Computed values

r²SCAN gives the recoil ejection of Cl from the surface of (001) face of monoclinic HfO2, reconstructed while bare and then modified by replacing O with 2 Cl at 2.8 per nm² (kick along the outward normal to the Cl atom, which has 3 Cl-Hf bonds to the surface and lies 2.26 Å below the highest atom, 1.06 nm² cell at 0 K) (remark: on a coarse k-mesh that may miss the band edges) a theoretical slab Eg before the momentum kick of 4.29 eV.